DFT results

Formula; Symmetry; System; Theory; γ_surf [J m⁻²]
K2CuCl5; Pnma; (012) surface; r2SCAN+rVV10; 0.26
YZr₄N₄(201) surface; C2/m, #12; -; r2SCAN+rVV10; 1.82
PtCuSn₂(112̄0) surface; P3̄m1, #164; -; r2SCAN; 1.08
Zn₁₆TeSe₁₅(021) surface; Cm, #8; -; r2SCAN; 0.37
LuNiGa2; Cmcm; (021) surface, no spin; r2SCAN; 1.57
InBi2Te; P4/mmm; (310) surface; r2SCAN+rVV10; 0.41
BaCaAlF7; P2/c; (111) surface; r2SCAN; 0.47
ZrW₂O₈(111̄) surface; C2/c, #15; -; r2SCAN; 0.74
Ca₄Ti₄O₁₁(11̄1) surface; P1, #1; -; r2SCAN; 1.12
MnAl₅(011̄2) surface; R3̄c, #167; -; r2SCAN; 1.16
TaSe₃(102̄) surface; P2₁/m, #11; -; rev-vdW-DF2; 0.27
Pt₆ZnIn(111) surface; Fm3̄m, #225; -; r2SCAN; 1.45
Li₂PtO₂(011) surface; Immm, #71; -; r2SCAN; 0.65
TiNbB₄(112̄4) surface; P6/mmm, #191; -; r2SCAN+rVV10; 3.02
triclinic La₂W₂O₉(100) surface; -; -; r2SCAN; 0.61
MgZnSn(112̄1) surface; P6₃mc, #186; -; r2SCAN; 0.74
SrAuGa(011) surface; Imm2, #44; -; r2SCAN+rVV10; 0.78
anti-Th3P4-type Y₄Sb₃(100) surface; -; -; r2SCAN; 0.88
Ta₄NiAl(210) surface; P4/nbm, #125; spin-restricted; r2SCAN; 2.74
YPd4Si2; Pnma; (101) surface; r2SCAN; 1.30
spinel ZnFe2O4; Fd-3m; (310) surface; r2SCAN; 1.28
K2Cu2Te5; Cmcm; (100) surface; r2SCAN; 0.24
Heusler Ni₂ZrGa(331) surface; -; spin-restricted; r2SCAN; 1.88
YbMo₆S₈(101̄0) surface; R3̄, #148; -; r2SCAN; 0.70